Calculated properties

crystal, space group, system, method, remark, result
clean ruthenium (0001) surface, -, "ordered monolayer of the thiol C12H10S (R-SH → RS* + ½ H2, R = biphenyl-4-yl), 3.97 molecules per nm², 2 per cell", r2SCAN+rVV10 on rev-vdW-DF2 geometries, this kind of calculation missed its lab check; such changes were mostly too negative, change in work function on coating -1.85 eV
wurtzite gallium(III) nitride, No. 186, "phosphorus–fluorine complex (P(N)–F(i)), charge -1, atom: F with 3 Ga at 1.95 to 2.13 Å, 5 N at 2.34 to 2.47 Å and 1 P at 2.37 Å, part of the defect", r2SCAN ΔSCF, "such values missed their lab check, which had only other elements", core-level F 1s binding-energy shift (relative to F on N's site at charge +2) -3.76 eV; initial-state part of the F 1s shift (relative to F on N's site at charge +2) -4.24 eV; final-state (screening) part of the F 1s shift (relative to F on N's site at charge +2) 0.48 eV
iridium, No. 225, "freestanding 1.11 nm (111) film, 5 atomic layers, with 7.8 Cl atoms/nm² adsorbed in an ordered layer on the top face", r²SCAN, -, height of Cl above the film's highest atom 2.29 Å; shortest distance from adsorbed Cl to Ir 2.29 Å; shortest distance from adsorbed Cl to Cl 2.72 Å
tantalum mononitride, No. 187, "freestanding 0.72 nm (0001) film, 5 atomic layers, both faces Ta-terminated, with 6.7 O atoms/nm² adsorbed in an ordered layer on the top face", PBEsol on rescaled r2SCAN geometries, a slightly lower magnetic state may exist, density of states at the Fermi level (per atom of the conductor) 0.509 states/(eV atom)
F-terminated α-Al2O3(0001) (15.3 F/nm²), -, "reaction Al* + 3 F* + 2 SiH4(g) → Al vacancy + AlH2F(g) + 2 SiH3F(g) at a top Al atom (originally bonded to 3 O and 3 F), 1.37 nm² cell", RPBE//r2SCAN+rVV10, r2SCAN+rVV10 missed its lab check on which materials etch, overall reaction energy per atom removed 3.59 eV
elemental silicon-I, -, palladium in an interstitial position (Pd(i)), DD-RSH-CAM, -, "distance from the Pd atom to its nearest neighbour, Si (charge 0) 2.44 Å"
amorphous InZnO_x (In/Zn = 1/2), -, "In atom (bonded to 6 O; 3.34 Å from the defect) at an O vacancy holding two H (charge 0; as two H on metals; the missing O was bonded to 4 In; nearest metals In at 2.3 Å, In at 2.6 Å, In at 2.6 Å, In at 2.8 Å and Zn at 3.0 Å)", HSE06 on r2SCAN geometries, "such values missed their lab check, which had only other elements; a learned potential made the glass; the sign means little, as η is near 1", quadrupole coupling C_Q of ¹¹⁵In 211 MHz
IrO2(OH)2(g) dissociating to IrO2(OH)(g) and OH(g), -, -, CCSD(T)//ωB97X-D3(BJ), not checked against measurements; some of this molecule's thresholds have a large triples correction, bond dissociation energy at 0 K 1.46 eV
gas-phase reaction GaMe2Cl + NH3 → GaMeCl(NH2) + CH4, -, -, PBE0-D3(BJ), -, magnitude of the transition state's imaginary frequency 1520 cm-1; N-H distance in the transition state (breaking bond) 1.354 Å; Ga-C distance in the transition state (breaking bond) 2.226 Å; C-H distance in the transition state (forming bond) 1.401 Å; Ga-N distance in the transition state (forming bond) 1.962 Å
isolated neutral Au–Au diatomic system, -, "lowest electronic state found, classical scattering by the repulsive part of the potential, by centre-of-mass energy", scalar-relativistic Hartree-Fock, not checked against measurements, momentum-transfer cross section (at 100 eV) 6.06 Å²; momentum-transfer cross section (at 300 eV) 3.98 Å²; momentum-transfer cross section (at 1000 eV) 2.34 Å²; momentum-transfer cross section (at 3000 eV) 1.36 Å²
the reaction SiF2CH3* → CH3* + SiF2* on Mo(110), -, -, harmonic transition-state theory on rev-vdW-DF2, this method missed its lab check on barriers, "log10 of the forward rate constant in s⁻¹ (200 °C) 6.9; log10 of the forward rate constant in s⁻¹ (300 °C) 7.8; log10 of the forward rate constant in s⁻¹ (400 °C) 8.5; log10 of the backward rate constant in s⁻¹ (300 °C, per site at unit coverages) 6.2"
a-Si3N4 slab terminated by NH2 (4.3 nm⁻²) and NH (4.3 nm⁻²), -, "dicarbonyl(methylcyclopentadienyl)(nitrosyl)molybdenum adsorbed, 1.16 nm² cell, gas at 10 Pa", transition-state theory on optB88-vdW//r2SCAN+rVV10, not checked against measurements; one patch of a glass that a learned potential made; the slab has a lower form, "log10 of the equilibrium fractional coverage by the intact molecule, ignoring reactions (250 °C) -5.4"
substitutional antimony on an titanium site in a-Ti42C17N41, -, mean over sites, PBEsol on r2SCAN geometries, not checked against measurements; a learned potential made the glass; some hops differ from the host atom's; sites were chosen for an easy hop of the host's atom, binding energy to a neighbouring Ti vacancy (positive if they attract) 0.85 eV; activation energy of the vacancy hop relative to Ti's own (barrier difference less binding) -1.40 eV
a-HfO2/1L-WS2 heterostructure, -, O atom (bonded to 2 Hf at 1.92 to 1.97 Å with an angle of 136°; 6.6 Å into the amorphous HfO2 from the interface) in a stack, r2SCAN ΔSCF on HSE06+D3(BJ) geometries, atoms' shifts narrowly missed their lab check; one small model of the interface, core-level O 1s binding-energy shift (relative to the mean line inside the amorphous HfO2) -0.49 eV
free-standing (112) slab of tetragonal (P42/nmc) Hf0.5Zr0.5O2 with 8 cation layers, -, "indexed on a 3.6 × 3.6 × 5.2 Å cell, Hf and Zr in alternate planes, at -3% biaxial strain, bare", r2SCAN+rVV10, "not checked against measurements; the film left that phase as it relaxed, and what it became depends on the search; the k-mesh can miss a band edge", ionisation energy (mean of both faces) 6.14 eV; electron affinity (mean of both faces) 2.73 eV; calculated band gap (counting any surface states) 3.42 eV
"In-Ga-Zn oxide (amorphous, 3:1:2 metal atomic ratio)", -, "O atom (bonded to 2 Ga and 1 Zn; 3.80 Å from the defect) at interstitial H (charge +1; as a hydroxyl; nearest metals In at 2.6 Å, In at 2.7 Å, Ga at 2.9 Å, In at 3.0 Å and Ga at 3.1 Å)", r²SCAN, such values missed their lab check; a learned potential made the glass, quadrupole coupling C_Q of ¹⁷O -5.02 MHz; field-gradient asymmetry η 0.59
intermediate in the aqueous cleavage of the Si-Si bond of Si(BH3⁻)(SiH3)(OH)-SiH3 (a cluster model of silicon with boron) by F⁻, -, "3 further explicit waters, etchant at 1 mol/L, direct path with no adduct; at this point: with the bond broken and a new group on the center", B3LYP-D4/C-PCM, continuum solvation is poor at so high a charge, Si-Si distance (bond to the leaving group) 4.179 Å; Si-F distance (new bond) 1.673 Å; angle between the new bond and the bond to the leaving group 87 degrees
"loss of one Br atom from adsorbed SiBrCH3 to the surface, forming SiCH3* and Br*, on Si-terminated WSi2(112) in the tetragonal phase", -, -, optB88-vdW//rev-vdW-DF2, the same calculation in rev-vdW-DF2 missed its lab check, activation barrier from the adsorbed reactant 0.23 eV
"In-Ga-Zn oxide (amorphous, 2:1:3 metal atomic ratio)", -, "O atom (bonded to 1 In, 1 Ga and 2 Zn; 2.64 Å from the defect) at an O vacancy holding two H (charge +2; as one H on metal and a hydroxyl; the missing O was bonded to 1 In and 3 Zn; nearest metals Zn at 1.7 Å, Zn at 2.2 Å, Zn at 2.2 Å, In at 2.5 Å and Zn at 3.0 Å)", LAK on r2SCAN geometries, such values missed their lab check; a learned potential made the glass, quadrupole coupling C_Q of ¹⁷O 3.14 MHz
alpha-quartz SiO2, P3221, "C on O's site next to C on O's site, charge -1, spin 1/2, about C1 symmetry, nucleus: Si with 3 O at 1.63 to 1.66 Å and 1 C at 1.81 Å, 1.81 Å from the atom with the most spin", HSE, the isotropic part lacks core polarization, isotropic ²⁹Si hyperfine coupling a 15.1 MHz; axial ²⁹Si hyperfine coupling b (A∥ = a + 2b) -4.63 MHz
amorphous In-Ga-Zn oxide (In:Ga:Zn = 1:2:1), -, "In atom (with a share of the trapped electrons; neighbours O at 2.06, 2.07, 2.26 and 2.32 Å; nearest metal In at 2.92 Å; 5.35 Å from the defect) at interstitial H (charge -1; as a hydroxyl; nearest metals In at 2.5 Å, In at 2.6 Å, In at 2.6 Å, Ga at 2.9 Å and In at 3.0 Å)", r2SCAN ΔSCF, "not checked against measurements; a learned potential made the glass; it may ionize in a larger cell; metals trap two of the electrons, and in HSE06 such forms are almost never as stable as charge +1; includes a lasting rearrangement of the glass; without the cell's charged background, about 0.2 eV higher per unit of positive charge", core-level In 3d binding-energy shift (relative to its element's mean in the defect-free film) -0.24 eV
the reaction CH3C(C)CH2* + O* → CH3C(C)CH* + OH* on W(110), -, -, r2SCAN+rVV10//rev-vdW-DF2, the same calculation in rev-vdW-DF2 missed its lab check, activation barrier from the separately adsorbed reactants 1.32 eV
YAl2Ge2 (yttrium aluminum germanide), No. 164, r2SCAN structure, r2SCAN with spin–orbit coupling, -, ballistic conductance per area (across the (0001) plane) 0.144 ×10¹⁵ S/m²; ballistic conductance per area (across the (10-10) plane) 0.506 ×10¹⁵ S/m²; ballistic conductance per area (across the (11-20) plane) 0.513 ×10¹⁵ S/m²; ballistic conductance per area (across the (10-11) plane) 0.453 ×10¹⁵ S/m²
gaseous MoCpMe(CO), -, name: carbonyl(cyclopentadienyl)(methyl)molybdenum, ωB97X-D3(BJ), a ground state's spin is unsure, Hirshfeld charge on the Mo atom 0.45 e; Hirshfeld charge on the cyclopentadienyl ligand -0.05 e; Hirshfeld charge on the methyl ligand -0.25 e; Hirshfeld charge on the carbonyl ligand -0.15 e; Hirshfeld spin population on the Mo atom 1.57; Hirshfeld spin population on the cyclopentadienyl ligand 0.16